DFT results

r²SCAN predicts that tetragonal Mo₄Al₃ (space group #139) has a near-Fermi-level density of states (DOS, window half-width ≈ 0.4 eV) of 0.494 states/eV per atom.

SOGGA predicts that a neutral Cu-on-Sn antisite (site 2 of 3) in Ni2Au3CuSn6 (space group P-3m1) (36-atom cell) has a near-Fermi-level density of states (DOS, window half-width ≈ 0.4 eV) of 0.412 states/eV per atom.

HSE predicts that O at the C position in Zr₃AlC₂ MAX phase (6.25% O-doped) has a near-Fermi-level density of states (DOS, window half-width ≈ 0.4 eV) of 0.223 states/eV per atom.

HSE gives the (100) surface of NaOsO3 (space group Pnma) (10.7 Å film) a near-Fermi-level density of states (DOS, window half-width ≈ 0.4 eV) of 0.229 states/eV per atom.